Computed values

With r2SCAN+rVV10, we obtain for Bi4Se3S3 (space group Pmn2_1) a density ρ of 7.31 g cm⁻³, a formation energy with respect to competing phases of 10 meV per atom and a cohesive energy per atom of 3.19 eV/atom.
With DFT (r2SCAN), we obtain for UFe2Si2 (space group I4/mmm) a density ρ of 8.63 g cm⁻³, a formation energy with respect to competing phases of -49 meV per atom, a cohesive energy per atom of 5.25 eV/atom and an electronic DOS g(E_F) of 0.48 per eV per atom.
Calculations on NaAuTe (space group P6_3/mmc) with r2SCAN+rVV10 yield a density ρ of 7.47 g cm⁻³, a formation energy with respect to competing phases of 18 meV per atom, a cohesive energy per atom of 3.05 eV/atom and an electronic DOS g(E_F) of 0.03 per eV per atom.
Calculations on α-cesium hydrogen fluoride with DFT (r2SCAN) yield a density ρ of 3.90 g cm⁻³, a formation energy with respect to competing phases of -46 meV per atom and a cohesive energy per atom of 3.61 eV/atom. When it is measured, the density is 3.86 g/cm³ (tetragonal, 298 K).
Calculations on InGaO3 (space group Pnma) (spin-paired calculation) with DFT-PBE yield a density ρ of 7.03 g cm⁻³ and a cohesive energy per atom of 4.48 eV/atom.
Calculations on LiAl(CO3)2 (space group R-3) with DFT (r2SCAN) yield a density ρ of 2.95 g cm⁻³ and a cohesive energy per atom of 5.84 eV/atom.
With DFT (r2SCAN), we obtain for RbLi5As2 (space group R-3m) a density ρ of 2.89 g cm⁻³, a formation energy with respect to competing phases of 61 meV per atom and a cohesive energy per atom of 2.50 eV/atom.
With r2SCAN+U, we obtain for FeO (iron monoxide) (space group Ama2) a density ρ of 5.91 g cm⁻³ and a formation energy with respect to competing phases of 167 meV per atom. In experiments on FeO (wüstite, rock-salt, Fm-3m), the density is 5.5 g/cm³.
Calculations on Mg2Ag5Ga3 (space group I4/m) with DFT (r2SCAN) yield a density ρ of 7.75 g cm⁻³, a formation energy with respect to competing phases of 39 meV per atom, a cohesive energy per atom of 2.69 eV/atom and an electronic DOS g(E_F) of 0.27 per eV per atom.
Calculations on K2Ba2V3F12 (space group R-3) with r2SCAN+U yield a density ρ of 4.10 g cm⁻³ and a formation energy with respect to competing phases of 97 meV per atom.
Calculations on Pt2Al (space group P-62m) with DFT-PBE yield a density ρ of 14.98 g cm⁻³, a formation energy with respect to competing phases of 126 meV per atom, a cohesive energy per atom of 5.56 eV/atom and an electronic DOS g(E_F) of 0.45 per eV per atom.
Calculations on BaB2O3F2 (space group Pnc2) with DFT (r2SCAN) yield a density ρ of 4.73 g cm⁻³, a formation energy with respect to competing phases of 44 meV per atom and a cohesive energy per atom of 6.25 eV/atom.
With r2SCAN+rVV10, we obtain for KMg4AsP2 (space group R-3m) a density ρ of 2.40 g cm⁻³, a formation energy with respect to competing phases of 36 meV per atom and a cohesive energy per atom of 3.08 eV/atom.
Calculations on Li2NiF5 (space group Immm) with r2SCAN+U yield a density ρ of 3.17 g cm⁻³ and a formation energy with respect to competing phases of 36 meV per atom.
With DFT (r2SCAN), we obtain for Y2NiAs2 (space group P63/mmc) a density ρ of 6.22 g cm⁻³, a formation energy with respect to competing phases of 36 meV per atom, a cohesive energy per atom of 5.14 eV/atom and an electronic DOS g(E_F) of 0.24 per eV per atom.
With r2SCAN+U, we obtain for BaCoIO6 (space group P312) a density ρ of 5.39 g cm⁻³ and a formation energy with respect to competing phases of -56 meV per atom.
With r2SCAN+D4, we obtain for Si3N2H3Cl7 (space group Cm) a density ρ of 1.73 g cm⁻³ and a formation energy with respect to competing phases of 55 meV per atom.
Calculations on Cs4CaCr3Cl12 (space group Im-3) with DFT (r2SCAN) yield a density ρ of 3.47 g cm⁻³, a formation energy with respect to competing phases of 5 meV per atom and a cohesive energy per atom of 3.56 eV/atom.
Calculations on GdGa4 (space group Imma) with DFT (r2SCAN) yield a density ρ of 7.65 g cm⁻³, a formation energy with respect to competing phases of 37 meV per atom, a cohesive energy per atom of 3.51 eV/atom and an electronic DOS g(E_F) of 0.35 per eV per atom.
With DFT (r2SCAN), we obtain for BeSc2S4 (space group Pnma) a density ρ of 2.76 g cm⁻³ and a cohesive energy per atom of 5.27 eV/atom.
With DFT-PBE, we obtain for tetragonal antiperovskite Mn3GeN (space group I4/mcm) a density ρ of 7.41 g cm⁻³, a formation energy with respect to competing phases of -29 meV per atom, a cohesive energy per atom of 4.41 eV/atom and an electronic DOS g(E_F) of 0.66 per eV per atom.
With DFT (r2SCAN), we obtain for Nb2Ni2In (space group P4/mbm) a density ρ of 8.99 g cm⁻³, a formation energy with respect to competing phases of 24 meV per atom, a cohesive energy per atom of 5.09 eV/atom and an electronic DOS g(E_F) of 0.71 per eV per atom.
Calculations on Sc2Cl3 (scandium sesquichloride) (space group C2/m) with r2SCAN+rVV10 yield a density ρ of 2.93 g cm⁻³, a formation energy with respect to competing phases of -8 meV per atom and a cohesive energy per atom of 4.55 eV/atom.
With DFT (r2SCAN), we obtain for Li2TlAlO4 (space group I-42m) a density ρ of 5.59 g cm⁻³ and a cohesive energy per atom of 4.61 eV/atom.